G₀W₀@r2SCAN predicts that orthorhombic YMoO3 (space group Pnma) (start: r²SCAN) has a r2SCAN+G0W0 band gap of 2.44 eV, a minimum spin-conserving direct band gap (r2SCAN+G0W0) of 2.44 eV, a CBM spin splitting (G0W0, r²SCAN starting point) of 0.00 eV and a VBM spin splitting from G0W0 with an r2SCAN starting point of 0.00 eV.